| Crystal | Symmetry | Case | Theory | Remark | Result |
|---|---|---|---|---|---|
| WC-type NbN | P-6m2 | -3% uniaxial strain along [11-20], other dimensions held | HSE | - | energy relative to the unstrained cell 20.95 meV/atom; uniaxial stress, positive in tension -21.84 GPa |
| 3R-indium monoselenide | - | under biaxial strain of -1.2% in the (0001) plane | DFT-LDA | - | energy relative to the unstrained cell 2.096 meV/atom; mean in-plane stress, positive in tension -1.017 GPa |
| high-temperature hexagonal barium monoaluminate | - | -1.5% uniaxial deformation along [0001] | GGA-PBEsol | - | energy relative to the unstrained cell 2.143 meV/atom; uniaxial stress, positive in tension -2.933 GPa |
| Mg2Cd3SSe4 | R3m | (0001) in-plane biaxial strain of +1.5%, no out-of-plane cell relaxation | vdW-DF2 | - | energy relative to the unstrained cell 3.552 meV/atom; mean in-plane stress, positive in tension 1.365 GPa |
| ZrSi2CGe2 | Imm2 | under biaxial strain of +3% in the (100) plane | HISS | doubtful | energy relative to the unstrained cell 22.79 meV/atom |
| BaMg3La2 | P4/mmm | -1.5% uniaxial deformation along [110] | PET-OMAD-S (machine-learned potential) | - | energy relative to the unstrained cell 0.144 meV/atom; uniaxial stress, positive in tension -0.157 GPa |
| CsK2ScP2O8 | P-3m1 | +2.4% uniaxial deformation along [11-20] | r²SCAN+rVV10 | - | energy relative to the unstrained cell 3.608 meV/atom; uniaxial stress, positive in tension 3.334 GPa |
| MgTl2SiTe4 | I-42m | +1.5% uniaxial deformation along [100] | r²SCAN | - | energy relative to the unstrained cell 0.552 meV/atom; uniaxial stress, positive in tension 0.358 GPa |